Calculated properties

Task: estimate the r²SCAN result for NdSeF (space group P4/nmm) (temperature: 300 K).
Answer: median mean free path of heat-carrying phonons 16 nm, v$_{median}$ of heat-carrying phonons 2.5 km s⁻¹ and median relaxation time τ of the heat carriers 6.3 ps